DFT results

LaLuGeI₂, nanosheet, in-plane εxx = εyy = +2.4% | HSE06@PBE (remark: doubtful) | E_vac − E_VBM 4.79 eV
Ge₄NBr₄Cl, nanosheet | SCAN (remark: doubtful) | E_vac − E_VBM 5.87 eV
SnSb₂Te₄, nanosheet | r2SCAN | E_vac − E_VBM 4.81 eV
Sn₃SSe₅, nanosheet | SCAN (remark: doubtful) | E_vac − E_VBM 6.41 eV
HfTiS₂Se₂, nanosheet, in-plane εxx = εyy = +0.8% | HSE03 | E_vac − E_VBM 6.12 eV
Cu₂WS₂Se₂, nanosheet, in-plane εxx = εyy = +0.8% | HSEsol (remark: doubtful: the step to a band edge, which was taken from another method's bands, may not hold here) | E_vac − E_VBM 6.34 eV
AsP, sheet, +1.5% biaxial strain in its plane | PBE+D3 | E_vac − E_VBM 4.67 eV
WMoS4, sheet, -1% biaxial strain in its plane | HSE06 | E_vac − E_VBM 6.29 eV
BiSbTe₃, nanosheet, in-plane εxx = εyy = -3% | HSE06@PBE | E_vac − E_VBM 4.84 eV
Ga₄Te₂SeS, nanosheet | PBE (remark: doubtful) | E_vac − E_VBM 5.06 eV
SnGeS2, sheet | r2SCAN | E_vac − E_VBM 4.94 eV
Al₂InGaTeSe₃, nanosheet, in-plane εxx = εyy = +2% | PBE (remark: doubtful) | E_vac − E_VBM 5.87 eV
HfPtSSe₃, nanosheet, in-plane εxx = εyy = +3% | PBEsol (remark: doubtful) | E_vac − E_VBM 5.66 eV
SnS2, sheet, +4% biaxial strain in its plane | TPSS | E_vac − E_VBM 7.05 eV
ordered InTe₀.₅Se₀.₅, nanosheet | PBE (remark: doubtful) | E_vac − E_VBM 5.45 eV
SnPtSe2S2, sheet, +3% biaxial strain in its plane | PBEsol | E_vac − E_VBM 5.66 eV
GeAsSe, nanosheet, in-plane εxx = εyy = +1% | PBEsol | E_vac − E_VBM 5.70 eV
Sb4S3SeTe2, sheet, -2.4% uniaxial strain in its plane, at right angles to a shortest lattice vector | PBE+D3(BJ) (remark: doubtful) | E_vac − E_VBM 5.10 eV
InB₂N₃, nanosheet, +3% in-plane uniaxial strain perpendicular to the shortest lattice vector, other dimensions fixed | LDA | E_vac − E_VBM 5.55 eV
CdPbO₂, nanosheet, in-plane εxx = εyy = +1% | MS2 (remark: doubtful) | E_vac − E_VBM 3.97 eV
NiCl₂ (nickel(II) chloride), nanosheet | PBE+U | E_vac − E_VBM 7.71 eV
KBiCl₄, nanosheet | HSEsol | E_vac − E_VBM 8.13 eV
WTe₂ (tungsten telluride), nanosheet | PBE | E_vac − E_VBM 4.70 eV
ordered W₀.₅Mo₀.₅Se₂, nanosheet, +1.5% in-plane uniaxial strain perpendicular to the shortest lattice vector, other dimensions fixed | PBEsol | E_vac − E_VBM 5.28 eV
ordered W₀.₅Mo₀.₅O₃, nanosheet | HSE06 (remark: doubtful) | E_vac − E_VBM 9.30 eV
ordered GaSe₀.₅S₀.₅, nanosheet | r2SCAN | E_vac − E_VBM 5.72 eV
WS2, sheet | PBE | E_vac − E_VBM 5.72 eV
WSeTe, nanosheet | LDA (remark: doubtful) | E_vac − E_VBM 4.72 eV
WMoSTe3, sheet | PBE (remark: doubtful) | E_vac − E_VBM 4.69 eV
GeC, sheet | PBEsol | E_vac − E_VBM 4.93 eV
ordered Zr₀.₅Ti₀.₅Se₂, nanosheet | HSE03 (remark: doubtful: the step to a band edge, which was taken from another method's bands, may not hold here) | E_vac − E_VBM 5.43 eV
ordered W₀.₅Mo₀.₅Te₂, nanosheet | PBEsol | E_vac − E_VBM 4.85 eV